Computed values

Pca2₁ ZrO2 with 6.25% La on cation sites, compensated by vacancies on 1.56% of O sites, clamped to the polar phase's (111) plane at +2% biaxial strain, in its own lowest orientation, one quasi-random Zr30La2O63 cell | HSE06 on r2SCAN+rVV10 geometries (remark: not checked against measurements) | ΔE relative to the polar Pca2_1 film 0.0 meV per formula unit
an O vacancy near the interface of amorphous Al2O3 on ZnO(11-20), 5.3 Å into the amorphous Al2O3 from interface 2, at a site bonded to 3 Al | HSE06 (remark: one site in one model; shallow levels aren't counted; a nearby site is lower; a lower state of another sort isn't counted; a lower structure may be missing) | q (E_VBM ≤ EF ≤ E_CBM, ZnO) 2 e
reaction Hf(CH3)2Cp2* → Hf(CH3)Cp2* + CH3* on Hf/N-terminated HfN(100) | harmonic transition-state theory on RPBE//rev-vdW-DF2 (remark: an adsorbed state has a lower form, perhaps behind a barrier; the reactant is unbound in this method, so this means little) | log₁₀ of the forward rate constant kf (s⁻¹) at 200 °C 0.3 | log₁₀ of the forward rate constant kf (s⁻¹) at 300 °C 2.3 | log₁₀ of the forward rate constant kf (s⁻¹) at 400 °C 3.7
bilayer of WSiGeN4 (N-Si-N-W-N-Ge-N from the bottom) on MoSi2N4 with its upper layer shifted 1/6 of the cell's long diagonal from AbBcBbA AbBcBbA stacking, sites lettered from the bottom, anions in capitals, strained to a common lattice, AbBcBbA BcCaCcB is at 1/3 | r2SCAN+rVV10 (remark: not checked against measurements) | stacking energy relative to AbBcBbA BcCaCcB 40.13 meV per unit cell | spacing of the atomic planes bounding the van der Waals gap 3.260 Å | dipole potential step (upper vacuum relative to lower vacuum) -529.0 mV
beta-Si3N4 (space group P63/m), Hg on Si's site, charge -3, spin 1/2, about Cs symmetry, nucleus: Hg with 3 N at 2.21 to 2.42 Å, part of the defect and with the most spin | DD-PBE0 on HSE06 geometries (remark: this charge is never the stable one; the isotropic part lacks core polarization) | Fermi contact hyperfine coupling of ¹⁹⁹Hg 20089 MHz | anisotropic ¹⁹⁹Hg hyperfine constant b (A∥ = a + 2b) 131 MHz
Si(111):H (1 H per top Si), etch step (*Si)GeI3 + H2O(g) → *SiH + GeI3(OH)(g) (H2O breaking the last Ge-Si back bond), 1.15 nm² cell | transition-state theory on HSE06-D3(BJ)//r2SCAN+rVV10 (remark: r2SCAN+rVV10 missed its lab check on barriers; a lower path may exist; a structure isn't fully relaxed; its electronic state is in doubt) | log10 of the forward rate per vacant site (s⁻¹) from the gas at a reactant partial pressure of 1 Torr and 25 °C -35.3 | log10 of the forward rate per vacant site (s⁻¹) from the gas at a reactant partial pressure of 1 Torr and 250 °C -19.0 | log10 of the forward rate per vacant site (s⁻¹) from the gas at a reactant partial pressure of 1 Torr and 600 °C -10.2 | log₁₀[k(25 °C)/s⁻¹] for reaction from the adsorbed complex -30.2 | log₁₀[k(250 °C)/s⁻¹] for reaction from the adsorbed complex -12.6
polar o-Hf0.5Zr0.5O2 co-doped with cation-site Y (6.25%) and anion-site Cl (3.12%), stress-free, one quasi-random Hf15Zr15Y2O62Cl2 cell, single domain, axis 1 the long one and 3 along the polarization as counted from fluorite | r²SCAN (remark: not checked against measurements) | piezoelectric coefficient e33 -1.52 C m⁻² | piezoelectric coefficient e31 -1.95 C m⁻² | piezoelectric coefficient e32 -1.78 C m⁻² | piezoelectric coefficient e15 -0.30 C m⁻² | piezoelectric coefficient e24 0.56 C m⁻²
initially bare MgO(100), after replacing 5.7 O per nm² by S, reaction O(surface) + 1/2 S2(g) → S(surface) + 1/2 O2(g), 1.41 nm² cell | HSE06//r2SCAN+rVV10 (remark: not checked against measurements; a rebuilt layer, which a real surface needn't reach) | avg. reaction energy, zero to current coverage 2.26 eV
gas-phase addition of CH3OH to MoO2(acac)2 giving MoO(CH3O)(acac)2(OH), acac: acetylacetonate | r2SCAN-D4//ωB97X-D3(BJ) (ωB97X-V for some structures) (remark: not checked against measurements) | enthalpy of reaction at 298 K -5.9 kJ mol⁻¹
low quartz (silicon(IV) oxide), pair made of silicon-site germanium and a missing oxygen atom (Ge_Si–v_O), net spin 0 μB at charge +2 and 1 μB at charge +1 | DD-r2SCAN (remark: one charge is never the lowest (negative U); an unsure charge correction; the carrier changes its orbital on the way; one vibration describes it poorly; such barriers missed their lab check, and real ones can be far lower) | ΔEb for e⁻ capture (Marcus), initial charge state +2 1.31 eV | classical barrier for hole capture at charge state +1 (configuration-coordinate diagram) 0.51 eV | nonradiative hole capture barrier in the Marcus approximation, charge state +1 before capture 0.09 eV
gaseous MoBr2(CO), name: dibromo(carbonyl)molybdenum | binary-encounter-Bethe (BEB) theory on G0W0 levels//ωB97X-D3(BJ) (remark: not checked against measurements) | σ_max (total electron-impact ionization) 17.2 Å² | energy of the electron-impact ionisation cross-section maximum 66 eV
amorphous InGaZnO4 generated with a cooling rate of 3 K/ps, Ga atom (bonded to 5 O; 3.16 Å from the defect) at an O vacancy with one H 3.4 Å away (charge -1; as H on metal; the missing O was bonded to 2 Ga and 2 Zn; the metals nearest to the vacant site are Zn at 1.3 Å, Zn at 1.6 Å, Ga at 2.3 Å, In at 2.8 Å and Ga at 3.2 Å) | LAK on r2SCAN geometries (remark: such values missed their lab check; a learned potential made the glass; it may ionize in a larger cell; metals trap two of the electrons, and in HSE06 such forms are almost never as stable as charge +1) | ⁷¹Ga quadrupole coupling C_Q (eQV_zz/h) -10.2 MHz
subsurface N interstitial in IrAl(110) (Al/Ir termination), the most weakly bound atom of an adsorbed layer of 5.9 N atoms/nm² (3 per cell), with the others left on the surface, most stable site 2.15 to 4.3 Å deep | rev-vdW-DF2 (remark: the layer reconstructs the surface, and other reconstructions may be lower; a whole plane shifted sideways, so it may depend on the slab's size) | largest shift in a host atom's position caused by all nitrogen atoms in the cell 0.81 Å | host deformation energy E_def (per cell, all N atoms combined) 3.01 eV
4H-carborundum (space group No. 186), pair made of silicon-site phosphorus and the carbon self-interstitial (P_Si–C_i), in its lowest form at each charge | r²SCAN (remark: the spin is unsure; not checked against measurements) | lowest of the three principal elastic dipole components, charge +1, Fermi level pinned to the VBM (positive = lattice dilation) 8.4 eV | intermediate principal value of the elastic dipole tensor (positive = expansive) for charge state +1, Fermi level at the VBM 8.9 eV | largest elastic dipole eigenvalue at charge +1, Fermi energy at the valence-band maximum (positive if the lattice expands) 28.8 eV
unsupported (011) nanosheet comprising 16 cationic layers of orthorhombic Pca21-Hf0.5Zr0.5O2, polar axis c, Hf and Zr in alternate planes, bare | r2SCAN+rVV10 (remark: not checked against measurements; it may have no barrier to the lower form; only metastable) | mean cation q_Bader (cation layer 13 from the +P face) 2.67 e | mean cation q_Bader (cation layer 14 from the +P face) 2.67 e | mean cation q_Bader (cation layer 15 from the +P face) 2.65 e | mean cation q_Bader (cation layer 16 from the +P face) 2.61 e
InSb (F-43m) with Sn replacing 6.25% of the In atoms (9.0×10²⁰ cm⁻³), periodic array of neutral dopants, at the undoped r2SCAN+rVV10 lattice, no spin-orbit coupling | r²SCAN (remark: the same calculation in HSE06 missed its lab check; the sampled k-points may miss some valleys) | height of the Fermi level above the valence band top 1.027 eV | upward shift of the absorption onset energy 0.995 eV
F_S in free-standing puckered monolayer GeS | rev-vdW-DF2 (remark: the same atoms are lower as another defect; such values missed their lab check) | (-/0) charge transition level above the VBM 1.08 eV | (-/0) charge transition level below the CBM 0.58 eV | charge-state transition energy E(0/-1) on the absolute vacuum scale -4.08 eV
the reaction 5 MoH2Cp2(g) + 9 SiH2Cl2(g) → Mo5Si3(s) + 10 CpH(g) + 6 SiHCl3(g) + 6 H2(g) | ωB97M(2) with measured sublimation enthalpies and rev-vdW-DF2's formation energy of the solid (remark: the same calculation in ωB97M-V missed its lab check) | ΔH(298 K) of reaction -2.47 eV
aqueous cleavage of the Zn-O bond of Zn(OH)(H2O)2-OSn(OH)3 (a cluster model of an oxide of In, Ga, Zn or Sn, such as IGZO or ITO) by HF with H3O⁺, 3 further explicit waters, etchant at 1 mol/L, its parts already together, a path on which the metal first binds the new group | ωB97M-V/SMD//B3LYP-D4 (remark: this method missed its lab check; includes the metal's uptake of water; the metal may hold too few waters; forms with a further bridge, which can be much lower, were left out) | electronic energy of the product complex relative to the isolated reactants -228.3 kJ mol⁻¹
interfacial N dangling bond backed by three Ga, with F added, in Al2O3/GaN(0001), 1.2 Å into the GaN from interface 2, the N face, (000-1), of GaN against Al2O3 | HSE06 (remark: one site in one model; the site was built around H, so may be tight; a lower structure may be missing; not checked against measurements) | fluorine binding energy (positive when bound, relative to the free atom) for a charge-conserving reaction at q = 0 2.64 eV | binding energy with respect to free atomic fluorine (positive if favorable) for a Fermi level at the GaN valence band edge 2.64 eV
wurtzite AlN (space group P63mc), P on Al's site, net spin 1 μB at charge -3 and 0 μB at charge -4 | DD-r2SCAN (remark: one charge is never the lowest (negative U); an unsure charge correction; such values missed their lab check) | Franck–Condon relaxation energy in charge state -3 after a vertical transition from charge state -4 0.88 eV | Huang–Rhys factor in charge state -3, starting from the geometry of charge state -4 15 | effective vibrational quantum ħΩ at charge -3 along the generalized coordinate Q between charge states -3 and -4 52 meV | Franck–Condon relaxation energy in charge state -4 after a vertical transition from charge state -3 0.94 eV | Huang–Rhys factor in charge state -4, starting from the geometry of charge state -3 16 | effective vibrational quantum ħΩ at charge -4 along the generalized coordinate Q between charge states -3 and -4 53 meV
aqueous cleavage of the Si-C bond of SiF3-CH2NH2 (a cluster model of a low-k film, as made or after a plasma) by F⁻, 3 further explicit waters, etchant at 1 mol/L, associative path | ωB97M-V/SMD//B3LYP-D4 (remark: this method missed its lab check) | Gibbs free energy barrier at 25 °C (largest rise from the reactants or any preceding minimum) 112.6 kJ mol⁻¹ | log10 of the Eyring rate constant per bond (s⁻¹) at 25 °C and 1 M etchant -6.9 | log_10 of the per-bond second-order Eyring rate constant (M⁻¹ s⁻¹) at 25 °C in the dilute limit 0.6
aqueous oxidation of the SiH-Si back bond at a corner site of an H-capped Si10 cluster modelling silicon (111), by H2O2 with NH3, 3 further explicit waters, etchant at 1 mol/L, its parts already together, an alternative to the lowest path found, multistep oxidation | LC-ωPBE-D3(BJ)/SMD//B3LYP-D4 (remark: this method missed its lab check) | Gibbs free energy barrier at 25 °C (largest rise from the reactants or any preceding minimum) 117.4 kJ mol⁻¹
divanadium nitride (V2N) (space group No. 162), C at a vacancy trap on the V sublattice, C next to 6 V, host N displaced off the lattice sites, including the vacancy's formation, C taken from diamond, removed V referred to the pure element | RPBE on rescaled r2SCAN geometries (remark: not checked against measurements; a site further from the vacancy may bind it more) | heat of solution without zero-point correction 2.41 eV
gaseous MoCp2Br, name: bromobis(cyclopentadienyl)molybdenum | G0W0@ωB97X-D3(BJ)//ωB97X-D3(BJ) (remark: not checked against measurements) | vertical ionization energy from occupied level 19 (counted from the HOMO, degenerate levels as one) 22.0 eV | vertical ionization energy from occupied level 20 (counted from the HOMO, degenerate levels as one) 22.9 eV | vertical ionization energy from occupied level 21 (counted from the HOMO, degenerate levels as one) 22.9 eV | vertical ionization energy from occupied level 22 (counted from the HOMO, degenerate levels as one) 27.3 eV
GaAl3P4 (space group P-43m), Er on Ga's site, an ordered alloy | r2SCAN with HSE06 band edges | sole stable charge state 0.00 e
Zn4SeS3 (space group P-43m), Nb on Zn's site, an ordered alloy, with the pure elements as reservoirs | rev-vdW-DF2 with HSE06 band edges (remark: not checked against measurements) | ΔHf (EF = E_VBM + Eg/2) 1.89 eV | favored charge state for the Fermi level at the gap center 1 e
tritantalum pentanitride (Ta3N5) (space group No. 63), tantalum-site platinum (Pt_Ta), on the 8f site with 6 N neighbours at a mean 2.09 Å | r2SCAN with HSE06 band edges (remark: a further charge may be stable; a charge may not be stable) | lower limit of the stable charge states -3 e
bare W(110), reaction TiCl3* → TiCl2* + Cl* (further dissociation; following TiCl4 → TiCl3* + Cl*; the grafted Ti is bonded to four W of the surface), 1.13 nm² cell | RPBE//r2SCAN+rVV10 (remark: not checked against measurements; no saddle was found; the starting surface has a lower form) | ΔE‡_overall, largest rise from any state to a subsequent one 0.18 eV
sublimation Hf2(acac)2(OiPr)6(s) → Hf2(acac)2(OiPr)6(g), molecular crystal, space group P-1, 1 formula unit per primitive cell, hypothetical packing copied from the Zr analogue | r2SCAN-D4//rev-vdW-DF2 (remark: the same calculation in rev-vdW-DF2 missed its lab check on differences between like compounds) | energy of sublimation in the static-lattice approximation 144.1 kJ mol⁻¹ | enthalpy of sublimation at 298 K 141.8 kJ mol⁻¹ | D4 dispersion correction to the static sublimation energy 106.4 kJ mol⁻¹
AlCl3 adsorbed on Al/Ni-terminated NiAl(110) precovered with 8.5 CO per nm², 0.94 nm² cell | rev-vdW-DF2 (remark: this method missed its lab check on clean surfaces; it binds differently on the clean surface) | E_ads − E_ads(clean surface), positive if weaker 1.02 eV
a-In-Ga-O (cation ratio In:Ga = 1:5), O atom (neighbours Ga at 1.88 Å (which has 4 O), Ga at 1.89 Å (4 O), Ga at 1.98 Å (4 O); 2.21 Å from the defect) at an O vacancy (charge +2; the missing O was bonded to 1 In and 2 Ga; nearest metals Ga at 2.1 Å, Ga at 2.4 Å, In at 2.5 Å, Ga at 3.6 Å and Ga at 3.6 Å) | LAK ΔSCF on r2SCAN geometries (remark: not checked against measurements; a learned potential made the glass; includes a lasting rearrangement of the glass; without the cell's charged background, about 0.2 eV higher per unit of positive charge) | O 1s chemical shift in binding energy, referenced to the average of all O sites in the defect-free film 1.07 eV